Simulation summary

* freestanding (011)-oriented ZrO2 thin film 8 cation layers thick, cut from the ferroelectric orthorhombic Pca2_1 phase, polar axis [001], coverage of 4 H2O per 38 Å² on each face, with 1 H⁺ per 38 Å² shifted from the positive face to the negative face: r2SCAN on r2SCAN+rVV10 geometries (remark: not checked against measurements; rough, as the bare film leaves this phase) energy change per cell on H2O uptake, relative to the bare film (negative if favourable) -8.193 eV